First-principles data

Task: estimate the MACE-MPA-0 (machine-learned potential) result for MgYIn2O (space group P4/mmm) (remark: doubtful: the cell and its end members may not have kept one structure).
Answer: energy of mixing from MgY3O and MgIn3O in the Pm-3m structure -213.2 meV/atom